DFT results

crystal, symmetry, case, functional, remark, result
Y3Ni13B2, P6/mmm, 3 GPa, DFT-LDA, -, density of states within about 0.4 eV of the Fermi level 0.763 states/eV per atom; largest spin moment on one atom 0.001 μB
WRe3B8, Imm2, (001) plane strained biaxially by +1.2%, DFT (PBEsol), -, "density of states within about 0.4 eV of the Fermi level 0.264 states/eV per atom; energy relative to the unstrained cell 6.632 meV/atom; mean in-plane stress, positive in tension 9.986 GPa"
VPt3Se8, P-3m1, -2% [1-100] uniaxial strain, optB86b-vdW, -, density of states within about 0.4 eV of the Fermi level 0.390 states/eV per atom; spin polarisation near the Fermi level 40.99 %; largest spin moment on one atom 1.587 μB
Ti2VCN2, C2/m, -1.5% biaxial (100) strain at constant perpendicular cell length, DFT (PBEsol), -, "density of states within about 0.4 eV of the Fermi level 0.420 states/eV per atom; mean in-plane stress, positive in tension -11.43 GPa"
Hf2Zr3TiN6, Cm, +1.5% biaxial (001) strain at constant perpendicular cell length, DFT (PBEsol), -, "density of states within about 0.4 eV of the Fermi level 0.361 states/eV per atom; energy relative to the unstrained cell 9.867 meV/atom; mean in-plane stress, positive in tension 9.238 GPa"
WMo2ReS8, P-6m2, +3% [11-20] uniaxial strain, PBE+D3(BJ), -, "density of states within about 0.4 eV of the Fermi level 0.267 states/eV per atom; energy relative to the unstrained cell 7.340 meV/atom; uniaxial stress, positive in tension 4.307 GPa"
Ba10InAl10Bi, Pmm2, -, DFT (PBE), -, density of states within about 0.4 eV of the Fermi level 0.529 states/eV per atom
RuTa2NbO8, Cmmm, -, r2SCAN meta-GGA, -, density of states within about 0.4 eV of the Fermi level 0.188 states/eV per atom
NbNi9Ga2, P4/mmm, (001) plane strained biaxially by +2%, LAK, "doubtful: the average over energy may be far from the value at the Fermi level itself, and can even change the other way", density of states within about 0.4 eV of the Fermi level 0.527 states/eV per atom
InAg3O2, Pmma, -, DFT (PBEsol), -, density of states within about 0.4 eV of the Fermi level 0.181 states/eV per atom
LiNb2O5, Pnma, constrained to the LiV2O5 lattice, r2SCAN meta-GGA, "doubtful: a missing or small moment may come from starting with too little spin, or none", density of states within about 0.4 eV of the Fermi level 0.288 states/eV per atom
CoNi4Si10, C2/m, +3% uniaxial strain along [010], DFT-LDA, -, density of states within about 0.4 eV of the Fermi level 0.243 states/eV per atom
Pt7PdGeSi7, Pm, +3% biaxial strain in the (001) plane, r2SCAN meta-GGA, -, "density of states within about 0.4 eV of the Fermi level 0.245 states/eV per atom; energy relative to the unstrained cell 20.93 meV/atom; mean in-plane stress, positive in tension 6.845 GPa"
ordered Ta0.5Nb0.5W, Pm, -, DFT (PBE), -, density of states within about 0.4 eV of the Fermi level 0.711 states/eV per atom; energy relative to the P2/m order -3.747 meV/atom
Ti3SiS8, R-3m, -, DFT-LDA, -, density of states within about 0.4 eV of the Fermi level 0.279 states/eV per atom
Zr3HfSe8, R-3m, -, DFT (PBEsol), -, density of states within about 0.4 eV of the Fermi level 0.356 states/eV per atom